formula; case; theory; ⁶⁹Ga quadrupolar coupling constant CQ [MHz]; net spin within the atom's Voronoi cell [electrons]
α-GaN; complex of a substitutional manganese impurity at the gallium site and a substitutional phosphorus impurity at the nitrogen site, charge +1, spin 3/2, about Cs symmetry, nucleus: Ga with 4 N at 1.93 to 1.95 Å, 3.29 Å from the atom with the most spin, mean of 2 alike; DD-PBE0 on HSE06 geometries; 6.83; 0.012